DFT results

Crystal, Symmetry, System, Theory, Remark, Result, experimental value
hafnium oxide, Pca21, "(100) surface, film thickness 7.8 Å", DFT-PBEsol, -, average nearest-neighbour interatomic distance 2.000 Å; height difference between the highest and lowest nuclei in the film 7.311 Å, -
CoLaSi, P4/nmm, "neutral interstitial H atom (H_i), simulation box of 24 atoms", DFT-PBEsol, -, density of states N(E) averaged over approximately E_F ± 0.4 eV 0.703 states/eV per atom; near-E_F spin polarization 9.79 %; maximum local spin moment 0.300 μ_B, -
L12 TaCo3, Pm-3m, -, WC, doubtful: it includes the strain energy of another functional's geometry, formation energy from the elements -0.28 eV per atom, -
aluminum antimonide, -, -, DFT-PBE, -, calculated bandgap energy 1.25 eV, "band gap = 1.62 eV (cubic, 298 K)"
rutile tin dioxide, P42/mnm, "neutral native O interstitial (O_i), oxygen-rich, 24 atoms/cell", DFT-PBEsol, doubtful: it includes the strain energy of another functional's geometry, formation energy E_f 1.99 eV, -
PtSe2, -, "neutral Pt-on-Se antisite in a sheet, 36-atom cell, Se-rich", DFT-PBE, -, formation energy E_f 3.13 eV, -
Cd2PI, P3m1, -, revTPSS, doubtful: the gap is so narrow that the bands may be inverted, orientationally averaged effective hole mass (harmonic average) 0.142 m₀, -
Nb2SSe7W2, P3m1, "neutral Nb-site vacancy (VNb) (site 1 of 2), simulation box of 48 atoms", PBE+D3(BJ), -, average nearest-neighbor outward relaxation at the defect site 0.000 Å; maximum host-atom displacement 0.062 Å, -
ZrSnTe4, P3m1, -, PBE+D3(BJ), -, density of states N(E) averaged over approximately E_F ± 0.4 eV 0.446 states/eV per atom, -
W2Mo3, C2/m, -, DFT-PBEsol, -, minimum interatomic distance 2.718 Å, -
F4MgZn, I41md, -, SevenNet-l3i5 (machine-learned potential), -, polycrystalline shear wave velocity 3.245 km/s; Debye temperature from elastic constants 475.1 K, -
GaInSe2, R3m, -, PBE+D3(BJ), -, formation energy from the elements -0.49 eV per atom, -
MoO6W, Pm, -, DFT (r2SCAN), -, calculated bandgap energy 1.72 eV, -
Sn2Si4C3Ge3, P3m1, "neutral Sn-on-Si antisite (site 1 of 4), 36-atom cell, from the pure elements", DFT-PBE, doubtful: it includes the strain energy of another functional's geometry, formation energy E_f 1.32 eV, -
Cd4ZnTe5, Imm2, "(100) surface, 4.6 Å film", DFT (LDA), -, calculated bandgap energy 2.17 eV, "Cd0.8Zn0.2Te (alloy, F-43m): optical gap = 1.57 eV (300 K, transmission cut-on energy, optical transmission)"
C2VZr, R-3m, "(10-10) surface, film thickness 5.4 Å", DFT (r2SCAN), -, density of states N(E) averaged over approximately E_F ± 0.2 eV 0.440 states/eV per atom, -
rutile VO2, P42/mnm, -, DFT-PBEsol, -, density of states N(E) averaged over approximately E_F ± 0.2 eV 0.507 states/eV per atom; near-E_F spin polarization 82.88 %; maximum local spin moment 1.016 μ_B, -
CsTlMg2Cl6, P-6m2, -, DFT-PBEsol, doubtful: the cell and its end members may not have kept one structure, enthalpy of mixing ΔH_mix from the P63/mmc end members CsMgCl3 and TlMgCl3 4.930 meV atom⁻¹, -
cuprous oxide, Pn-3m, "(111) surface, film thickness 7.3 Å", DFT-PBEsol, -, average nearest-neighbour interatomic distance 1.830 Å; height difference between the highest and lowest nuclei in the film 6.176 Å; minimum interatomic distance 1.813 Å, -
monoclinic InGaO3, C2/m, "(100) surface, 6.4 Å film", SevenNet-0 (machine-learned potential), -, E_surf 0.36 J/m2, -
GdSb, -, "(001) film, about 9 Å thick, with La for the outermost Gd", DFT (LDA), -, maximum local spin moment 6.778 μ_B, -
galena (PbS), Fm-3m, "neutral Pb-on-S antisite, 54-atom cell, S-rich", DFT (LDA), doubtful, formation energy E_f 4.22 eV, -
CHfK4S6, Imm2, "(010) surface, film thickness 11.3 Å", DFT-PBEsol, -, ionisation energy 4.91 eV, -
MoN2Ti, P-6m2, -, DFT (LDA), doubtful: it includes the strain energy of another functional's geometry, formation energy from the elements -1.46 eV per atom, -
anatase-type zirconia, -, "(001) surface, film thickness 8.1 Å", DFT-PBE, -, ionisation energy 5.94 eV, -
Bi2SSb2SeTe4, -, 2D sheet, DFT-PBE, doubtful, electron affinity (EA) 4.79 eV, -
GeO4Si, P1, -, PBEsol+D3, doubtful: it includes the strain energy of another functional's geometry, formation energy from the elements -2.04 eV per atom, -
4H-silicon carbide, P63mc, -, PW91, doubtful: it includes the strain energy of another functional's geometry, formation energy from the elements -0.28 eV per atom, formation enthalpy = -66.6 kJ/mol (4H)
monoclinic gallium telluride, -, "2D sheet, N = 2 layers", DFT (LDA), -, electron affinity (EA) 3.81 eV, -
rock-salt lead selenide, Fm-3m, "(110) surface, film thickness 13.2 Å", hybrid DFT (HSE06), -, electron affinity (EA) 3.58 eV, PbSe (Fm-3m): electron affinity = 4.2 eV
GaAl2P3, P1, "Zn substituting for Al (site 2 of 4), 1 in 8", DFT-PBE, -, substitution energy 1.47 eV, -
BiCu2Sn, P-6m2, -, PET-OMat-S (machine-learned potential), -, lowest optical phonon frequency at Γ (imaginary shown as negative) 80.20 cm-1, -